hexagonal Mg4In3 [P6_3/m, hexagonal], (0001) surface, 5.3 Å thick film by LDA => DOS within ~0.2 eV of E_F 0.483 states/eV per atom
HgSnBi2, thin (11-20)-oriented layer, parent-cubic {110} orientation, thickness of about 9 Å, with replacement of the outermost mercury by magnesium by PBEsol (remark: doubtful) => DOS within ~0.2 eV of E_F 0.566 states/eV per atom
LaScP2, (11-20) film, about 12 Å thick (on the ordered crystal's own axes), with Lu for the outermost La by r2SCAN => DOS within ~0.2 eV of E_F 0.260 states/eV per atom
hexagonal TaCu2 [P6/mmm, hexagonal], (11-20) surface, 10.5 Å thick film by r²SCAN+SOC => DOS within ~0.2 eV of E_F 0.707 states/eV per atom
monoclinic Hf2TaSn2Se10 [C2/m, monoclinic], 2D sheet, 2L by r2SCAN (remark: doubtful: the cells may differ in a second way, such as a distortion that only some of them made, so their differences needn't come from the stated change) => DOS within ~0.2 eV of E_F 0.114 states/eV per atom
orthorhombic Ti3TaW4 [Cmm2, orthorhombic], (1 0 0) surface, 6.3 Å thick film by optB88-vdW => DOS within ~0.2 eV of E_F 1.405 states/eV per atom
Y4Ag3Zn [P4/mmm], (110) surface, 5.0 Å film by r2SCAN (remark: doubtful) => DOS within ~0.2 eV of E_F 1.014 states/eV per atom
tetragonal Ti5ZnSb2 [I4/mcm, tetragonal], (1 0 0) surface, 10.4 Å thick film by HSE06 => DOS within ~0.2 eV of E_F 0.658 states/eV per atom
tetragonal Rb2RuCl5Br [I4mm, tetragonal], (1 0 0) surface, 3.5 Å thick film by WC => DOS within ~0.2 eV of E_F 0.825 states/eV per atom, spin polarization around the Fermi energy -100 %, max. atomic spin moment m_s 1.424 μ_B
FePt3Ga [C2/c], (001) surface, 8.7 Å film by PBEsol => DOS within ~0.2 eV of E_F 0.654 states/eV per atom, spin polarization around the Fermi energy -29.94 %, max. atomic spin moment m_s 3.193 μ_B
orthorhombic Hf7Zr3 [Immm, orthorhombic], (1 0 0) surface, 9.6 Å thick film by HSEsol => DOS within ~0.2 eV of E_F 0.933 states/eV per atom
trigonal Rh2In3 [P-3m1, trigonal], (0001) surface, 16.4 Å thick film by TASK => DOS within ~0.2 eV of E_F 0.433 states/eV per atom
Mg2Pd3As2 [C2/m] by LDA => DOS within ~0.2 eV of E_F 0.382 states/eV per atom
trigonal MgIn6Sn2 [P-3m1, trigonal], (11-20) surface, 10.3 Å thick film by optB88-vdW (remark: doubtful) => DOS within ~0.2 eV of E_F 0.365 states/eV per atom
tetragonal MnNi2 [I4_1/amd, tetragonal], (0 0 1) surface, 10.8 Å thick film by r²SCAN+rVV10 => DOS within ~0.2 eV of E_F 0.659 states/eV per atom, max. atomic spin moment m_s 4.022 μ_B
LuAuIn [P-62m], (10-10) surface, 6.7 Å film by PBEsol (remark: doubtful) => DOS within ~0.2 eV of E_F 0.696 states/eV per atom